Simulation summary

PBE gives the cubic magnesium silicide(111) surface (thickness t = 18.3 Å) a conduction band minimum below the vacuum level of 2.62 eV.